DFT results

[PBEsol] pristine TiN(100), band of the C-H stretch of CH3 bonded to Si (2 modes per cell) at the reacting site after the step SiMe3Cl → SiMe3* + Cl*, 1.2 nm² surface cell (remark: such values missed their lab check in r2SCAN+rVV10; the product may have lower forms): intensity-weighted centroid of the harmonic frequencies = 2970 cm^-1
[rev-vdW-DF2] a-SiO2 surface at a coverage of 4.1 OH/nm², band of the bend of OH bonded to Hf and Si (mixed with the Si-O stretch of OH bonded to Si; one mode per cell) at the reacting site before the step O-H* + O-Hf(OMe)3* → (O)2Hf(OMe)2* + MeOH (earlier: Hf(OMe)4 monomer binds at O-H and loses OMe as MeOH), 1.5 nm² surface cell (remark: such values missed their lab check in r2SCAN+rVV10; one small patch, and a learned potential made the glass): harmonic vibrational wavenumber ν̃ = 916 cm^-1
[PBEsol] pristine Si(001)(2×1), band of the Si-Cl stretch of Cl bonded to Si (one mode per cell) at the reacting site after the step SiH3Cl(g) → SiH2Cl* + H* (at neighbouring atoms of two dimers in one row (bare Si and bare Ge)), 2.4 nm² surface cell (remark: the product may have lower forms): harmonic vibrational wavenumber ν̃ = 527 cm^-1
[rev-vdW-DF2] clean Cu(100), band of the rock of CH3 bonded to N (mixed with the antisymmetric N-C stretch of CH3 bonded to N; the 4th highest in wavenumber of 4 such; one mode per cell) at the reacting site after the step SiMe3(NMe2) → SiMe3* + NMe2*, 1.0 nm² surface cell (remark: such values missed their lab check in r2SCAN+rVV10; the product may have lower forms): harmonic vibrational wavenumber ν̃ = 1003 cm^-1
[PBEsol] β-Si3N4(0001) with surface densities of 6.0 nm⁻² for NH2 and 6.0 nm⁻² for NH, band of the symmetric N-H stretch of NH2 bonded to Si (one mode per cell) at the reacting site before the step N-H* + N-Hf(NH2)3* → (N)2Hf(NH2)2* + NH3 (earlier: HfCl4 binds at N-H and loses Cl as HCl, then NH3 replaces the grafted group's Cl with NH2, releasing HCl (three times)), 1.5 nm² surface cell (remark: such values missed their lab check in r2SCAN+rVV10): harmonic vibrational wavenumber ν̃ = 3379 cm^-1
[rev-vdW-DF2] hydroxylated m-HfO2(-111) surface (OH coverage: 2.3 nm⁻² terminal, 2.3 nm⁻² bridging), band of the bend of OH bonded to two Hf (the 6th highest in wavenumber of 7 such; 2 modes per cell) at the reacting site before the step O-H* + O-Hf(OH)3* → (O)2Hf(OH)2* + H2O (earlier: HfCl4 binds at O-H and loses Cl as HCl, then H2O replaces the grafted group's Cl with OH, releasing HCl (three times)), 1.3 nm² surface cell (remark: such values missed their lab check in r2SCAN+rVV10): intensity-weighted centroid of the harmonic frequencies = 623 cm^-1
[PBEsol] hydroxylated α-Al2O3(0001), with 15.3 bridging OH per nm², band of the antisymmetric C-H stretch of CH3 bonded to Si (6 modes per cell) at the reacting site before the step O-SiMe3* + TiCl4 → O-TiCl3* + SiMe3Cl (earlier: SiMe3(NMe2) binds at O-H and loses NMe2 as HNMe2), 1.4 nm² cell (remark: such values missed their lab check in r2SCAN+rVV10): intensity-weighted centroid of the harmonic frequencies = 3024 cm^-1
[PBEsol] 2H-tungsten disulphide, complex formed by S-site C and S-site N, 2H polytype, at the measured lattice, charge -1, C3v symmetry, local vibrational mode: the 2nd highest of 4, shared by the defect's C and N: ω_harm = 670 cm^-1
[rev-vdW-DF2] bare Ru(0001), band of the up-and-down vibration of H bonded to three Ru (one mode per cell) at the reacting site after the step Et* → CH2=CH2* + H* (earlier: Et is adsorbed alone), 1.0 nm² cell (remark: such values missed their lab check in r2SCAN+rVV10; the product may have lower forms): harmonic vibrational wavenumber ν̃ = 1106 cm^-1
[PBEsol] a-InGaZnO4 surface at a coverage of 6.9 OH/nm², band of the antisymmetric C-H stretch of CH3 bonded to Al (4 modes per cell) at the reacting site after the step O-H* + AlMe3 → O-AlMe2* + CH4, 1.2 nm² surface cell (remark: such values missed their lab check in r2SCAN+rVV10; one small patch, and a learned potential made the glass; the product may have lower forms): intensity-weighted centroid of the harmonic frequencies = 3004 cm^-1
[HSE06 at r²SCAN's lattice] gallium(III) nitride, Be in an interstitial position, charge +2, C3v symmetry, local vibrational mode: the 3rd highest of 3, 2-fold degenerate, in a phonon gap (remark: its lab check passed, but had no case like this): ω_harm = 448 cm^-1
[rev-vdW-DF2] bare Mo(110), band of the rock of CH3 bonded to Mo and Si (mixed with the rock of CH3 bonded to Si; the highest in wavenumber of 3 such; one mode per cell) at the reacting site before the step Cl* + SiMe3* → SiMe3Cl (earlier: SiMe3Cl dissociates at its bond to Cl), 1.1 nm² cell (remark: such values missed their lab check in r2SCAN+rVV10): harmonic vibrational wavenumber ν̃ = 827 cm^-1
[r²SCAN+rVV10] AlN(10-10), with one OH on each top Al and one H on each top N, band of the Al-O stretch of OH bonded to Al (mixed with the bend of OH bonded to Al; motion of the slab's own bonds; 4 modes per cell) at the reacting site before the step O-H* + HfCl4 → O-HfCl3* + HCl, 0.9 nm² cell: intensity-weighted centroid of the harmonic frequencies = 793 cm^-1, harmonic frequency ω of the deuterated analog (D for H) = 800 cm^-1
[rev-vdW-DF2] OH-functionalized 4H-SiC(0001) with one group per top-layer Si atom, band of the bend of OH bonded to Si (5 modes per cell) at the reacting site after the step O-H* + MoO2Cl2 → O-MoO2Cl* + HCl, 1.0 nm² surface cell (remark: an idealized termination; the product may have lower forms): intensity-weighted centroid of the harmonic frequencies = 964 cm^-1
[rev-vdW-DF2] dimerized Ge(100)-(2×1) slab with one Ge–OH and one Ge–H bond per dimer (all Ge–OH on the same side of the row), band of the rock of CH3 bonded to N (mixed with the N-C stretch of CH2 bonded to C and N; rock of CH3 bonded to C; the higher in wavenumber of 2 such; 3 modes per cell) at the reacting site after the step O-H* + Hf(NEtMe)4 → O-Hf(NEtMe)3* + HNEtMe, 1.3 nm² surface cell (remark: the product may have lower forms): intensity-weighted centroid of the harmonic frequencies = 1209 cm^-1
[RPBE] hexagonal boron nitride, complex formed by a N-on-B antisite defect and H in an interstitial position, at the measured lattice, charge 0, Cs symmetry, local vibrational mode: the only one, mainly a stretch of N-H: ω_harm = 3563 cm^-1
[r²SCAN+rVV10] adsorbate-free bixbyite-structure In2O3(111), band of the skeletal bend at Mo bonded to Cl and three O (mixed with the skeletal bend at In bonded to six O; one mode per cell) at the reacting site after the step MoO2Cl2 → MoO2Cl* + Cl*, 1.8 nm² surface cell (remark: such values missed their lab check in r2SCAN+rVV10; other bonds also changed, which the equation doesn't show; noisy force constants; the product may have lower forms): harmonic vibrational wavenumber ν̃ = 329 cm^-1
[r2SCAN] wurtzite ZnO (P63mc), Na on Zn's site next to S on O's site, charge +3, C1 but nearly Cs symmetry, local vibrational mode: the 4th highest of 6 found about its light atoms, mostly of atoms other than the defect's S, in a phonon gap (remark: its lab check passed, but had no case like this; further local modes may be missing): ω_harm = 326 cm^-1, harmonic frequency with ¹⁸O substituted for ¹⁶O at a nearby O site = 317 cm^-1
[rev-vdW-DF2] clean Ir(111), band of the symmetric Si-C stretch of CH3 bonded to Si (one mode per cell) at the reacting site before the step Cl* + SiMe3* → SiMe3Cl (earlier: SiMe3Cl dissociates at its bond to Cl), 1.0 nm² surface cell (remark: such values missed their lab check in r2SCAN+rVV10): harmonic vibrational wavenumber ν̃ = 599 cm^-1
[PBEsol at r²SCAN's lattice] HfZrO4 (Pc), Al on Hf's site next to Si on Hf's site, polar orthorhombic phase, Hf and Zr in alternate (001) planes, charge -1, C1 symmetry, local vibrational mode: the 3rd highest of 3 (remark: its lab check passed, but had no case like this): ω_harm = 813 cm^-1
[HSE06 at r²SCAN's lattice] baddeleyite (zirconium dioxide), complex formed by O-site N and O-site N, charge +2, at a 3-fold site of O, C1 symmetry, local vibrational mode: the only one, mainly a stretch of N-N (remark: its lab check passed, but had no case like this; the ground state's spin is unsure): ω_harm = 1525 cm^-1